formula; symmetry; theory; largest ω_LO among the polar modes [cm^-1]
orthorhombic CeCrS₃; #62; r2SCAN+U and PBEsol+U; 377
tetragonal MgP; #136; r2SCAN; 380
trigonal Cs₂TcF₆; #164; r2SCAN and HSE06; 611
La3AsO3; C2/m; r2SCAN; 547
tetragonal Zr₂RuPtSb₂; #122; r2SCAN; 252
monoclinic MnSbS₂Br; #12; r2SCAN+rVV10 and PBEsol+U; 335
monoclinic IrSiTe; #14; r2SCAN; 446
rhombohedral BiMg₂RhO₆; #146; r2SCAN; 583
warwickite-type MgScO(BO₃); -; r2SCAN; 1428
hexagonal SrAs₂O₆; #193; r2SCAN; 780
tetragonal BaLa₄Cu₅O₁₂; #83; r2SCAN and HSE06; 668
orthorhombic zirconium molybdate; -; r2SCAN; 1017
orthorhombic Ca₂MgSb₂; #36; r2SCAN and r2SCAN+rVV10; 290
orthorhombic BiSbS₃; #62; r2SCAN and r2SCAN+rVV10; 332
Cd5SeS4; R3m; r2SCAN and r2SCAN+rVV10; 299
K3GdSi2O7; P63/mcm; r2SCAN and HSE06; 1039